DFT results

We ran r²SCAN on In$_2$LiS$_3$Br in R-3m, rhombohedral and found that its electron effective mass is 0.45 m₀.